Computed values

formula, symmetry, case, method, remark, energy barrier to migration with the cell volume changed hydrostatically by -1.5% [eV], energy barrier to migration with the cell volume changed hydrostatically by +1.5% [eV], hopping barrier for (001) biaxial strain of -2% [eV], hopping barrier for (001) biaxial strain of +2% [eV], "migration energy at -1% strain under uniaxial stress along [100], most favorable orientation [eV]", "migration energy at +1% strain under uniaxial stress along [100], most favorable orientation [eV]"
HfSiO4, I41/amd, "Ru migration by the interstitial mechanism, path: the lowest for long-range travel along one line, charge +1", r²SCAN, a change of spin could lower the barrier; the supercell may bias an open shell's anisotropy; not checked against measurements, 1.400, 1.306, 1.530, 1.129, 1.430, 1.335